First-principles data

Q: What does r2SCAN ΔSCF on r2SCAN+rVV10 geometries give for an F atom (bonded to Al and Ru of the surface) of reacted CF (split into C (on Al and Ru) and F (on Al and Ru)) on clean RuAl(110) (adsorbate coverage of 1.00 per nm²) (remark: not checked against measurements; other products may be lower)?
A: The F 1s core-electron binding energy shift (ΔCEBE) relative to F bound to H in an isolated HF molecule once the adsorbate-free substrate's work function is added is -5.36 eV, the initial-state contribution to the F 1s core-level shift relative to F bonded to H in gas-phase HF, with the work function of the adsorbate-free surface added is -0.02 eV and the electronic relaxation part of the work-function-corrected fluorine 1s XPS shift vs. F attached to H in HF vapour (Φ of the adsorbate-free surface added) is -5.34 eV.

Q: What does optB88-vdW//r2SCAN+rVV10 give for the reaction WF6 → WF5* + F* at a full inhibitor layer of aniline (bound by aniline + OH* → C6H6N* + H2O; 4.5 per nm²), less one molecule per cell, on a-Al<sub>2</sub>O<sub>3</sub> with an OH site density of 7.2 sites/nm² (simulation cell cross-section 1.11 nm²) (remark: not checked against measurements; one patch of a glass that a learned potential made; the slab has a lower form)?
A: The reaction energy to the adsorbed products, relative to the separated reactants is -0.44 eV.

Task: estimate the ωB97M-V with measured sublimation enthalpies result for the reaction 3 MoO2F2(g) + 4 CO(g) → Mo(s) + 2 MoOF3(g) + 4 CO2(g) (remark: this method missed its lab check).
Answer: reaction enthalpy ΔH at T = 298 K -2.80 eV

Task: estimate the HSE06 on r2SCAN geometries result for an O atom (bonded to 1 In and 3 Zn at 1.95 to 2.19 Å) in amorphous In-Zn oxide (In:Zn = 1:5) (defect-free, quenched sample 2) (remark: such values missed their lab check; a learned potential made the glass).
Answer: ¹⁷O quadrupolar coupling constant C_Q -2.56 MHz

Q: What does HSE06 on r2SCAN geometries give for a Ga atom (bonded to 4 O; 3.58 Å from the defect) at an O vacancy holding one H (charge +1; as H on metal; the missing O was bonded to 3 In and 1 Ga; nearest metals In at 2.2 Å, Ga at 2.3 Å, In at 2.3 Å, In at 2.7 Å and Ga at 3.6 Å) in amorphous InGaZnO<sub>4</sub> (remark: such values missed their lab check; a learned potential made the glass)?
A: The nuclear quadrupole coupling constant C_Q of ⁷¹Ga is -13.0 MHz.

Task: estimate the RPBE on rescaled PBEsol geometries result for the step along [011] on the (100) surface of TiN [Fm-3m] (unreconstructed, one layer high, from the vicinal (3 -1 1) surface with terraces 4.5 Å wide, second lowest-energy edge termination in PBEsol at midway chemical potentials, whose least coordinated atom is Ti with 3 neighbours, with 0.5 fewer N atoms per period than the crystal and its terraces would have) (remark: such dipoles came out smaller than the few measured ones).
Answer: step-induced dipole moment μ per edge repeat (μ > 0 lowers the work function) -0.178 D

Q: What does r2SCAN give for an O vacancy near the interface of the (001) face of monoclinic HfO<sub>2</sub> on amorphous SiO<sub>2</sub> (5.9 Å into the monoclinic HfO2 from interface 1, total charge 0, reaction: among the atoms of the O vacancy + H2, a step that breaks Hf-H, Hf-H and Hf-H and forms Hf-H and Hf-H) (remark: one path at one site in one model; a more direct path may be much lower; not checked against measurements)?
A: The apparent activation energy relative to the separated neutral site and gas-phase H<sub>2</sub> is -0.74 eV.

Task: estimate the PBEsol (partly with r2SCAN force constants) + T-matrix and Boltzmann transport result for interstitial P in 3C-SiC [F-43m] (charge +5, no free-carrier scattering, 1e20 defects/cm³) (remark: the same calculation in r2SCAN missed its lab check on dopants that give free carriers; the defect's scattering is probably a little low).
Answer: average phonon-defect scattering rate at 2 THz 1.2 ns⁻¹, average phonon-defect scattering rate at 3 THz 12 ns⁻¹, average phonon-defect scattering rate at 4 THz 180 ns⁻¹, average phonon-defect scattering rate at 6 THz 94 ns⁻¹, average phonon-defect scattering rate at 8 THz 190 ns⁻¹ and average phonon-defect scattering rate at 12 THz 230 ns⁻¹

Q: What does HSE06-D3//r2SCAN+rVV10 give for MgCp2 adsorbed on bare monoclinic HfO2(-111) (coverage 0.76 per nm², intact) (remark: not checked against measurements; partly dissociated, with a bond stretched by over 18%)?
A: The E<sub>ad</sub> (negative values indicate attraction to the surface) is -2.43 eV.

Task: estimate the ωB97M-V/C-PCM//B3LYP-D4 result for Si–Si bond oxidation in Si(SiH<sub>3</sub>)F<sub>2</sub>-SiH<sub>3</sub> (Si cluster model) by aqueous ClO⁻ (3 additional explicit water molecules, 1 M etchant, stepwise oxidation) (remark: this method missed its lab check).
Answer: free energy of the pre-reaction complex with respect to the isolated reactants at 25 °C 23.8 kJ/mol, Gibbs free energy of the intermediate (adduct) relative to the separated reactants at 25 °C -17.2 kJ/mol, Gibbs energy of the second transition state relative to the separated reactants (Si-O forms, Si-Si breaks and O-Cl breaks, 25 °C) 7.6 kJ/mol and ΔG of the product complex vs. separated reactants (25 °C) -517.2 kJ/mol

Task: estimate the PBE0-D3(BJ) on r2SCAN+rVV10 geometries result for the reaction Si-CH3 + HCl → Si-Cl + CH4 of one molecule with one Si-CH3 bond in a-SiCN:H (39 at.% H, Si<sub>36</sub>N<sub>22</sub>C<sub>28</sub>H<sub>54</sub>) (local environment of one bond selected as typical: 1.87 Å long, 1 H and 3 C on the attacked Si, 3 H and 1 Si on the outgoing C, whose other bonds lie at 105°, 113° and 114° to it) (remark: not checked against measurements; the glass is a bond-switching model).
Answer: insertion energy of the intact molecule from the gas phase to a site beside the bond in the empty glass -0.61 eV

Task: estimate the r2SCAN+rVV10 result for wurtzite AlN with Sr on 12.5% of the cation sites and Ge on 12.5% of the cation sites (stress-free, one quasi-random Al36Sr6Ge6N48 cell, single domain) (remark: this method missed its lab check).
Answer: piezoelectric modulus d<sub>33</sub> 5.1 pm/V, piezoelectric modulus d<sub>31</sub> -2.2 pm/V, piezoelectric modulus d<sub>15</sub> -4.3 pm/V and d33,f (clamped film, along c) 3.68 pm/V